Calculated properties

formula & symmetry & functional & static birefringence Δn (IPA) & static refractive index in the independent-particle approximation \\
\hline
trigonal indium niobium chloride InNbCl₆ & P312 & r2SCAN+rVV10 with independent particles and HSE06's gap, at long wavelengths & 1.779 & 3.31 \\